Task: estimate the DFT-PBEsol result for Mg3ScS4 in Cmmm.
Answer: electronic density of states near the Fermi level (within about 0.2 eV) 0.338 states/eV per atom